With r2SCAN + a Boltzmann size-effect model, we obtain for Au2Be (space group I4/mmm) (single-crystalline, (101) top surface, I ∥ [010], specularity parameter p = 0 at all surfaces) (remark: not checked against measurements; its bulk resistivity comes from a calculation that missed its lab check) a square-wire resistivity at 295 K (5 nm wide) of 24.1 μΩ cm, a square-wire resistivity at 295 K (10 nm wide) of 16.3 μΩ cm and a square-wire resistivity at 295 K (20 nm wide) of 12.1 μΩ cm.
With r2SCAN + a Boltzmann size-effect model, we obtain for LiBi (space group P4/mmm) ((101) top surface, current in that plane and perpendicular to [010], single crystal with fully diffuse surfaces) (remark: not checked against measurements; its bulk resistivity comes from a calculation that missed its lab check) a square-wire resistivity at 295 K (5 nm wide) of 47.5 μΩ cm, a square-wire resistivity at 295 K (10 nm wide) of 32.0 μΩ cm and a square-wire resistivity at 295 K (20 nm wide) of 24.3 μΩ cm.